Computed values

compound	case	theory	specific surface energy [J/m2]
(110) CsCl-type AuZn surface	film 6.7 angstroms in thickness	MACE-MPA-0 (machine-learned potential)	0.62